Formula & Space group & Theory & Mean atomic volume [Å^3/atom] \\
\hline
cubic CrFe$_4$Co intermetallic & F-43m & r²SCAN & 12 \\
orthorhombic MoAg$_3$ intermetallic & Pmmm & r²SCAN & 17 \\
AlSiP & P3m1 & r²SCAN & 21 \\
In2Ga2AlSb5 & R3m & LDA & 30 \\